First-principles data

Formula, System, Method, Remark, Intrinsic-atomic-orbital (IAO) charge of Al (ground state) [e]
Al₀.₂₅Ga₀.₇₅N grown pseudomorphically on GaN(0001), Al atom (bonded to 3 N at 1.81 Å; 2.4 Å from the defect's centre; 6.0 Å into the Al0.25Ga0.75N from the interface at the N face (000-1) of GaN) at an N vacancy (charge +3; 6.1 Å into the Al0.25Ga0.75N from the interface at the Ga face (0001) of GaN) in a stack, HSE06, one small model of the interface; the alloy is an ordered stand-in, 1.12